[DFT-HSE06] monoclinic hafnium(IV) oxide (P2_1/c, No. 14), barium replacing hafnium adjacent to titanium replacing hafnium, charge -1, spin 1/2, about C1 symmetry, nucleus: Ti with 6 O at 1.85 to 2.18 Å, part of the defect, 2.97 Å from the atom with the most spin (remark: transition-metal guests' couplings missed their lab check; this charge is never the stable one): smallest-magnitude principal value of the ⁴⁷Ti hyperfine tensor = 2.03 MHz, ⁴⁷Ti hyperfine matrix eigenvalue with the second-largest absolute value = 2.51 MHz, largest-magnitude principal value of the ⁴⁷Ti hyperfine tensor = 3.05 MHz, a_iso^core(⁴⁷Ti) = -0.36 MHz